DFT results

GGA-PBEsol run on rock-salt ZrS (No. 225) finished: transverse wave speed c_T in a polycrystalline solid = 3.069 km s⁻¹, Debye temperature from elastic constants = 396.7 K
PET-OMat-S (machine-learned potential) run on K3Ag2AuAs2 (P2/c) finished: transverse wave speed c_T in a polycrystalline solid = 1.341 km s⁻¹, Debye temperature from elastic constants = 145.8 K
MEAM (force field) run on orthorhombic MnFeCo₃Ni₃ (No. 66) finished: transverse wave speed c_T in a polycrystalline solid = 3.087 km s⁻¹, Debye temperature from elastic constants = 459.3 K
GGA-PBEsol run on GeSiO3 (P2/c) finished: transverse wave speed c_T in a polycrystalline solid = 2.909 km s⁻¹, Debye temperature from elastic constants = 395.2 K
MACE-MPA-0 (machine-learned potential) run on tetragonal Co₂PtNi₂Al₅ (No. 107) finished: transverse wave speed c_T in a polycrystalline solid = 3.022 km s⁻¹, Debye temperature from elastic constants = 436.0 K
r²SCAN run on monoclinic KAuCdS₂ (No. 13) finished: transverse wave speed c_T in a polycrystalline solid = 1.387 km s⁻¹, Debye temperature from elastic constants = 155.8 K
GGA-PBEsol run on hexagonal MnCo₃ (No. 194) (remark: doubtful) finished: transverse wave speed c_T in a polycrystalline solid = 3.766 km s⁻¹, Debye temperature from elastic constants = 574.1 K
PET-OMat-S (machine-learned potential) run on Mg3HgTeSe3 (Ima2) finished: transverse wave speed c_T in a polycrystalline solid = 1.783 km s⁻¹, Debye temperature from elastic constants = 192.9 K
GGA-PBEsol run on orthorhombic AsNO (No. 24), using the PNO cell parameters finished: transverse wave speed c_T in a polycrystalline solid = 2.185 km s⁻¹, Debye temperature from elastic constants = 314.9 K
r²SCAN run on FrAg2CuSe2 (C2/m) finished: transverse wave speed c_T in a polycrystalline solid = 1.155 km s⁻¹, Debye temperature from elastic constants = 118.9 K
GGA-PBEsol run on trigonal Mg₂SiSe₄ (No. 164) finished: transverse wave speed c_T in a polycrystalline solid = 2.290 km s⁻¹, Debye temperature from elastic constants = 267.6 K
GGA-PBEsol run on triclinic Cu₂AlGaSSe₃ (No. 1) finished: transverse wave speed c_T in a polycrystalline solid = 2.522 km s⁻¹, Debye temperature from elastic constants = 306.8 K
r²SCAN run on Ag2ZnBr2I2 (P1) finished: transverse wave speed c_T in a polycrystalline solid = 1.069 km s⁻¹, Debye temperature from elastic constants = 111.6 K
r²SCAN run on triclinic Pd₃P₂O₈ (No. 2) finished: transverse wave speed c_T in a polycrystalline solid = 2.481 km s⁻¹, Debye temperature from elastic constants = 343.9 K
GGA-PBEsol run on orthorhombic PdZn (No. 59) finished: transverse wave speed c_T in a polycrystalline solid = 1.817 km s⁻¹, Debye temperature from elastic constants = 253.7 K
GGA-PBEsol run on tetragonal TiMn₄Mo₅ (No. 123) finished: transverse wave speed c_T in a polycrystalline solid = 2.260 km s⁻¹, Debye temperature from elastic constants = 320.6 K
GGA-PBEsol run on Zr2FeIr2CoGa2 (P-4m2) finished: transverse wave speed c_T in a polycrystalline solid = 2.433 km s⁻¹, Debye temperature from elastic constants = 333.0 K
GGA-PBEsol run on tetragonal Fe₄Ga₃Ge (No. 123) finished: transverse wave speed c_T in a polycrystalline solid = 3.219 km s⁻¹, Debye temperature from elastic constants = 473.0 K
r²SCAN run on monoclinic Bi₂AlS₄Cl (No. 12) finished: transverse wave speed c_T in a polycrystalline solid = 1.972 km s⁻¹, Debye temperature from elastic constants = 227.0 K
r²SCAN run on tetragonal MgRh₂CoC (No. 123) finished: transverse wave speed c_T in a polycrystalline solid = 3.541 km s⁻¹, Debye temperature from elastic constants = 508.2 K
GGA-PBEsol run on orthorhombic In₂Al₃As₄Sb (No. 44) finished: transverse wave speed c_T in a polycrystalline solid = 2.582 km s⁻¹, Debye temperature from elastic constants = 289.0 K
GGA-PBEsol run on orthorhombic Ca₂CdTe₃ (No. 71) finished: transverse wave speed c_T in a polycrystalline solid = 2.043 km s⁻¹, Debye temperature from elastic constants = 218.1 K
PET-OMAD-S (machine-learned potential) run on triclinic Cd₂Sn₂HgTe₅ (No. 2), P-1 configuration, 56% heteroatomic pairs finished: transverse wave speed c_T in a polycrystalline solid = 1.584 km s⁻¹, Debye temperature from elastic constants = 173.5 K
GGA-PBEsol run on tetragonal Pd₃FePt₄ (No. 123) finished: transverse wave speed c_T in a polycrystalline solid = 2.157 km s⁻¹, Debye temperature from elastic constants = 296.8 K